DFT results

| compound | symmetry | system | method | result |
|---|---|---|---|---|
| ordered Zr0.5Ti0.5H2 | C2/m, monoclinic | -3% biaxial strain in the (001) plane | GGA-PBE | electronic density of states at the Fermi level N(EF) 0.308 states/eV per atom; energy difference ΔE with respect to the unstrained lattice 5.281 meV per atom; mean in-plane stress σ∥ (positive = tensile) -3.617 GPa |
| chromium rhenium oxide (CrReO6) | P4/mmm, tetragonal | at 5 GPa | GGA-PBE | electronic density of states at the Fermi level N(EF) 0.304 states/eV per atom |
| magnesium copper selenide (MgCuSe2) | P3m1, trigonal | +4.5% shear strain between [11-20] and [0001] | r²SCAN | electronic density of states at the Fermi level N(EF) 0.598 states/eV per atom; mean carrier speed at the Fermi energy 3.264 10⁵ m/s |
| zirconium nitride | P-6m2, hexagonal | - | AM05 | electronic density of states at the Fermi level N(EF) 0.902 states/eV per atom; mean carrier speed at the Fermi energy 2.871 10⁵ m/s |
| Cd1 Ge1 In2 O4 | P-3m1, trigonal | - | DFT-LDA | electronic density of states at the Fermi level N(EF) 0.283 states/eV per atom |
| Hf1 S2 Se2 Sn1 | P2/m, monoclinic | +1% biaxial strain in the (100) plane | RPBE | electronic density of states at the Fermi level N(EF) 0.124 states/eV per atom |
| silver mercury nitride (AgHg2N) | P4/mmm, tetragonal | - | GGA-PBEsol | electronic density of states at the Fermi level N(EF) 0.383 states/eV per atom; mean carrier speed at the Fermi energy 6.535 10⁵ m/s; elastic stiffness constant C11 66.55 GPa; elastic stiffness constant C12 47.09 GPa; elastic stiffness constant C13 20.91 GPa; elastic stiffness constant C33 140.4 GPa |
| molybdenum vanadium silicide (MoVSi2) | Cmmm, orthorhombic | on the lattice of TiVSi2 | LAK | electronic density of states at the Fermi level N(EF) 0.737 states/eV per atom; mean carrier speed at the Fermi energy 5.058 10⁵ m/s |